First-principles data

- bixbyite In2O3, carbon replacing oxygen, total magnetization (μB): 1 for q = +3, 0 for q = +2: HISS (remark: it has rearranged away from the named sites; a lower state was found; one charge is never the lowest (negative U); such barriers missed their lab check, and real ones can be far lower) Marcus capture barrier (electron capture at charge +3) 0.03 eV
- threefold-coordinated C adatom atop a second-layer C, bonded to three Si and carrying a dangling bond, near the SiO2/4H-SiC interface on the polar faces, 0.5 Å into the amorphous SiO2 from interface 1, the Si face, (0001), of 4H-SiC against SiO2, total charge 0, reaction: C• + HF → C-F + H: r2SCAN (remark: one path at one site in one model; the released atom ends up bonded, not free; an end point may not be fully relaxed; not checked against measurements) energy of the final state relative to the neutral dangling bond alone and HF in the gas -0.71 eV
- ordered Mg0.75Cd0.25Te (P-43m), indium replacing magnesium, ordered alloy: HSE06 distance from the In atom to its nearest neighbour, Te (charge -1) 3.00 Å, displacement of the In atom from the lattice site (charge -1) 1.91 Å
- H/Si(100)-(2×1) (1 ML, one H per dimer atom), C atom (in C5HCuF6O2; bonded to 3 F and C; one of 2 alike) of the adsorbed product of the step Si-H* + Cu(hfac)2 → Si-Cu(hfac)* + Hhfac, θ = 0.85 nm⁻²: r2SCAN+rVV10 (remark: the product may have lower forms) bond length C-F 1.34 Å, bond length C-C 1.54 Å, height above the adsorbate-free surface's top heavy atom 4.8 Å
- *NH3 → *NH2 + *H on PF3*-precovered Ru(0001), 2.9 PF3* nm⁻², in-plane cell area 1.02 nm²: harmonic transition-state theory on rev-vdW-DF2 (remark: this method missed its lab check on clean surfaces' barriers; any barrier to entering the layer is left out) log10 of the reaction probability per collision from the gas (300 °C, if the layer doesn't block it) -1.6
- wurtzite AlN alloyed with Mg and Si at 16.7% and 16.7% of the cation sites, respectively, (0001) film, +2% biaxial strain, one Al32Mg8Si8N48 SQS, lowest-barrier unconstrained switching path found, 48 f.u.: r2SCAN+rVV10 volume per cation site (at the transition state) 21.67 Å³, c/a ratio (at the transition state) 1.558, computed band gap (at the transition state) 3.23 eV
- 3C-SiC, copper replacing silicon, 3C polytype, charge +1, spin 1, about C3v symmetry, nucleus: C with 4 Si at 1.89 Å, 4.73 Å from the atom with the most spin, mean of 3 alike: HSE06 principal ¹³C hyperfine value (smallest in size) 2.07 MHz, principal ¹³C hyperfine value (middle in size) 2.09 MHz, principal ¹³C hyperfine value (largest in size) 6.95 MHz, core-polarization part of the isotropic ¹³C hyperfine coupling -1.62 MHz
- aqueous reaction of H3PO4 with Si(OH)3–NHSiH3 (a molecular model of silicon nitride) to cleave the Si–N linkage, 1 extra explicit H2O, 1 M etchant, associative mechanism: r2SCAN-D4/SMD//B3LYP-D4 (remark: this method missed its lab check) Gibbs energy of the reactant complex relative to the separated reactants (25 °C) 7.7 kJ/mol, Gibbs energy of the first transition state relative to the separated reactants (Si-O forms, 25 °C) 28.8 kJ/mol, Gibbs energy of the intermediate relative to the separated reactants (adduct, 25 °C) -9.2 kJ/mol, Gibbs energy of the second transition state relative to the separated reactants (Si-N breaks, 25 °C) 9.8 kJ/mol, Gibbs energy of the product complex relative to the separated reactants (25 °C) -45.8 kJ/mol
- surface reaction SiH2I2(ad) → SiH2I(ad) + I(ad) on the Si termination of C54-TiSi2(111) in the presence of 15.4 preadsorbed F atoms per nm², in-plane cell area 1.36 nm²: optB88-vdW//rev-vdW-DF2 (remark: the same calculation in rev-vdW-DF2 missed its lab check on clean surfaces' barriers; the layer has a lower arrangement that the search missed; the surface itself rearranges; counts from the reactant's rearranged layer; the top may be too high, as its layer is in a higher form than the reactant's; may include a further rebuilding of the surface; it binds differently on the clean surface) energy of the transition state less that on the clean surface, both relative to the gas 2.01 eV
- anatase TiO2 (I41/amd), Cr on Ti's site, charge +1, spin 1/2, about Cs symmetry, nucleus: Cr with 6 O at 1.63 to 2.07 Å, part of the defect and with the most spin: PBEsol on HSE06 geometries (remark: transition-metal guests' couplings missed their lab check; the orbital term is left out, and may be large) isotropic ⁵³Cr hyperfine coupling a 27.9 MHz, axial ⁵³Cr hyperfine coupling b (A∥ = a + 2b) 25.8 MHz
- ordered Hf0.5Zr0.5O2 (Pc), zinc replacing hafnium, total magnetization (μB): 1 for q = -1, 0 for q = -2: HSE06 (remark: one charge is never the lowest (negative U); such values missed their lab check) relaxation energy (charge -1, from the geometry of charge -2) 1.03 eV, Huang Rhys factor (charge -1, from the geometry of charge -2) 29, effective phonon energy (charge -1, along the -1/-2 configuration coordinate) 29 meV, relaxation energy (charge -2, from the geometry of charge -1) 1.39 eV, Huang Rhys factor (charge -2, from the geometry of charge -1) 36, effective phonon energy (charge -2, along the -1/-2 configuration coordinate) 34 meV
- the gas-phase protolysis InCl3 + PH3 → In(PH2)Cl2 + HCl: PBE0-D3(BJ)//ωB97X-D3(BJ) (remark: the same calculation in ωB97M-V missed its lab check on activation energies) activation enthalpy at 298 K (from separated reactants, singlet path) 35.2 kJ/mol
- near-interfacial O_i defect in an a-HfO2/a-In3GaZn2O8 stack, 0.3 Å into the amorphous In3GaZn2O8 from interface 2, bonded to 1 Hf + 1 In + 1 O at charge 0, bonded to 2 Hf + 1 In at charge -2, Fermi level at the VBM of amorphous In3GaZn2O8, against O2 molecules: HSE06 (remark: one site in one model; its depth differs with its charge; not checked against measurements) formation energy (charge -2) 5.17 eV
- dissociation of adsorbed AlCl3 into adsorbed AlCl2 and Cl on CH2CHCH2-precovered Al/Ni-terminated NiAl(110) (3.2 CH2CHCH2/nm²), in-plane cell area 0.94 nm²: harmonic transition-state theory on optB88-vdW//rev-vdW-DF2 (remark: the same calculation in rev-vdW-DF2 missed its lab check on clean surfaces' barriers; the surface itself rearranges; any barrier to entering the layer is left out; may be too fast, as any rise to the separated fragments isn't counted) log10 of the reaction probability per collision from the gas (300 °C, if the layer doesn't block it) 0.0
- a single Ir adatom on monolayer 1T-PtSe2: r2SCAN+rVV10 distance to the nearest Se atom (at the easiest hop's saddle) 2.31 Å, height above the clean surface's outermost atom (at the easiest hop's saddle) 1.55 Å, Bader charge (at the easiest hop's saddle) -0.05 e, magnitude of its Hirshfeld spin moment (at the easiest hop's saddle) 0.51 μB
- Pd2 Si1 (P-62m), vacancy-mediated chromium diffusion, Pd-site substitutional–vacancy pair, vacancy also on the Pd site: RPBE on r2SCAN geometries (remark: the same calculation in r2SCAN missed its lab check) activation energy of diffusion at a fixed vacancy concentration 0.92 eV
- (001)Si/Si4O5N2 structure, Si atom (bonded to 3 O at 1.59 to 1.78 Å and 1 Si at 2.32 Å; 1.7 Å from the defect's centre; 0.9 Å into the amorphous Si4O5N2 from the interface) at an N vacancy (charge +1; 1.9 Å into the amorphous Si4O5N2 from the interface) in a stack: HSE06 ΔSCF (remark: atoms' shifts narrowly missed their lab check; one small model of the interface; atoms move off their sites; the frozen core made Si's shifts 12% too large in test molecules) core-level Si 2p binding-energy shift (relative to the same atom without the defect) 1.44 eV
- two-dimensional WSe2 monolayer, one impact of a neutral 25 eV Ar atom, θ_i = 0° from the normal, aim point 0.1 Å off the center of the widest top-layer gap, impact parameter b = 1.81 Å (top Se) and 1.94 Å (top Se), T_slab = 0 K, depth = 0 at the topmost host atom, positive downward: r2SCAN molecular dynamics (remark: one trajectory, not a mean) depth of the projectile (at 38.2 fs) -0.10 Å, depth of the projectile (at 81.4 fs) 0.38 Å, depth of the projectile (at 114.5 fs) -0.30 Å, depth of the projectile (at 135.7 fs) -0.96 Å, depth of the projectile (at 165.3 fs) -2.28 Å, depth of the projectile (at 178.7 fs) -2.93 Å
- Cd1 Te1 (F-43m), interstitial silver at the 30° Shockley partial with an cadmium core, Burgers vector 1/6⟨112⟩, line along ⟨110⟩, glide plane (111), core structure: glide set, unreconstructed, one defect per 18.5 Å of line: HSE06 on r2SCAN geometries (remark: the same calculation in r2SCAN missed its lab check in Si; includes the potential of a charged line, which depends on the cell) binding energy to the dislocation (positive if they attract, Fermi level 0.38 eV above the valence band) -0.18 eV, binding energy to the dislocation (positive if they attract, Fermi level 1.46 eV above the valence band) 0.62 eV
- orthorhombic Sb2Se3, strontium replacing antimony, Wyckoff position 4c, coordinated by 6 Se at an average distance of 2.95 Å: HSE06 (remark: not checked against measurements) transition level above valence band (+1/-1) 0.37 eV, transition level below conduction band (+1/-1) 1.07 eV
- splitting of CHCCHCH(O)CC* into co-products CHCCHCHO* and C2* on the (100) face of rhodium: harmonic transition-state theory on rev-vdW-DF2 (remark: this method missed its lab check on barriers; the saddle has no imaginary mode on a rigid slab) log10 of the forward rate constant in s⁻¹ (200 °C) 4.0, log10 of the forward rate constant in s⁻¹ (300 °C) 5.8, log10 of the forward rate constant in s⁻¹ (400 °C) 7.0, log10 of the backward rate constant in s⁻¹ (300 °C, per site at unit coverages) 5.3
- O vacancy near the interface of a Hf0.5Zr0.5O2 and SiO2 bilayer on Si(001), Hf0.5Zr0.5O2 outermost, 2.7 Å into the amorphous Hf0.5Zr0.5O2 from interface 2, the first interface of SiO2 with Hf0.5Zr0.5O2, at a site bonded to 1 Hf + 2 Zr: r2SCAN (remark: one site in one model; a metastable level in HSE06; includes a wider rearrangement of the stack; not converged with the cell's size; a lower structure may be missing; the same calculation in HSE06 missed its lab check) transition level above valence band of Si (+2/+1) 0.73 eV
- β-Si3N4(0001) covered with NH2 (6.0 nm⁻²) and NH (6.0 nm⁻²), band of the rock of CH3 bonded to Si (the higher in wavenumber of 2 such; 2 modes per cell) at the reacting site after the step N-H* + SiMe2(NMe2)2 → N-SiMe2(NMe2)* + HNMe2, in-plane cell area of 1.5 nm²: r2SCAN+rVV10 (remark: the product may have lower forms) share of the named motion in the band 58 %
- hexagonal ZnO (P63mc) with Mo substituting for 6.25% of the Zn atoms (2.6×10²¹ cm⁻³), periodic neutral doping, host r2SCAN lattice, single mirror plane at the site, without spin-orbit coupling: HSE06 on r2SCAN geometries (remark: not checked against measurements; another form is close in energy, and other methods may prefer it) mean energy of the lowest minority-spin Mo d level in the conduction band (above the valence band edge) 5.24 eV, bottom of the lowest minority-spin Mo d level in the conduction band (above the valence band edge) 5.20 eV, top of the lowest minority-spin Mo d level in the conduction band (above the valence band edge) 5.27 eV, filling of the lowest minority-spin Mo d level in the conduction band 0.0 %, share on Mo of the lowest minority-spin Mo d level in the conduction band 69 %